The V_N–P complex in tantalum heminitride (Ta2N) in P-31m (the lowest of the inequivalent N sites) was studied in r²SCAN+rVV10 on rescaled r²SCAN geometries (remark: not checked against measurements; the lowest interstitial has a host atom off its site, which may take a high barrier to reach; in the undisturbed crystal it would dissolve less, bind to vacancies more strongly and perhaps move faster), where its common logarithm of the vacancy content per matrix atom that puts half of the P in P–vacancy complexes at 100 °C equals -31.8, its common logarithm of the vacancy content per matrix atom that puts half of the P in P–vacancy complexes at 400 °C equals -17.6 and its common logarithm of the vacancy content per matrix atom that puts half of the P in P–vacancy complexes at 800 °C equals -11.0.